Calculated properties

Formula, Case, Method, Remark, Result
bare TiN(100), "Si atom (in C2H6ClSi; bonded to 2 C and Cl, and to Ti of the surface) of reacted SiMe2Cl2 (split into C2H6ClSi (on Ti) and Cl (on Ti)), coverage 0.86 per nm²", r²SCAN on r²SCAN+rVV10 geometries, other products may be lower, "Si Bader charge (ground state) 1.65 e; Bader charge on Si in the core-hole state, including the charge of the hole 1.05 e; gain in QTAIM electron population of the adsorbate due to the core hole (exaggerates the charge transfer) 0.69"
hafnon (hafnium silicate), "Si(Hf)–N(O), charge state +3", r2SCAN, -, net atomic charge from Bader analysis for one Si atom 1.4 Å from the center of the defect 3.17 e; net atomic charge from Bader analysis for one O atom 1.9 Å from the center of the defect -1.03 e; net atomic charge from Bader analysis for one O atom 2.1 Å from the center of the defect -1.05 e; net atomic charge from Bader analysis for one O atom 2.2 Å from the center of the defect -1.58 e; net atomic charge from Bader analysis for one O atom 2.3 Å from the center of the defect -1.59 e; net atomic charge from Bader analysis for one O atom 2.6 Å from the center of the defect -1.47 e